Computed values

r2SCAN+rVV10 gives MeCHO adsorbed on hydroxylated monoclinic HfO2(-111), with 2.3 terminal OH and 2.3 bridging OH per nm² (coverage 0.76 per nm², intact) (remark: a bond of the surface opens) a shortest bond from adsorbate O to surface Hf of 2.02 Å, a shortest bond from adsorbate C to surface O of 1.47 Å, a largest change in C-O bond length on adsorption of 0.165 Å, a largest change in C-C bond length on adsorption of 0.020 Å and a largest change in C-H bond length on adsorption of -0.015 Å.